Crystal; System; Functional; Remark; Reaction energy (from the separated reactants to the adsorbed products) [eV]
hydroxylated m-HfO2(-111) (2.3 terminal OH/nm², 2.3 bridging OH/nm²); reaction O-H* + HfCp(NMe2)3 → O-Hf(NMe2)3* + CpH (HfCp(NMe2)3 = (cyclopentadienyl)tris(dimethylamido)hafnium), 1.31 nm² periodic slab model; HSE06-D3(BJ)//r2SCAN+rVV10; "not checked against measurements; the gaseous product is hardly bound there"; -1.72